| compound | symmetry | case | functional | mean NN distance [Å] | extent of the slab's atomic coordinates along the surface normal [Å] | shortest nearest-neighbor distance [Å] |
|---|---|---|---|---|---|---|
| Co3Pt | I4/mmm | (100) surface, 7.2 Å film | PBEsol | 2.446 | 5.549 | 2.384 |
| Nb3Ag2 | I4/mmm | (110) surface, 4.7 Å film | r2SCAN | 2.646 | 2.745 | 2.572 |